Computed values

[r2SCAN molecular dynamics] bare zinc-blende ZnS(110), recoil ejection of S from the surface, S atom 0.01 Å below the topmost atom, with 3 S-Zn bonds to the surface, 7.819 eV recoil along the outward surface normal, 1.22 nm² cell, 0 K, single trajectory: normal translational energy En of S at time 7.97 fs = 7.03 eV, normal translational energy En of S at time 16.72 fs = 5.28 eV, normal translational energy En of S at time 25.25 fs = 3.64 eV, normal translational energy En of S at time 38.03 fs = 2.07 eV, normal translational energy En of S at time 54.18 fs = 1.27 eV, normal translational energy En of S at time 77.17 fs = 0.68 eV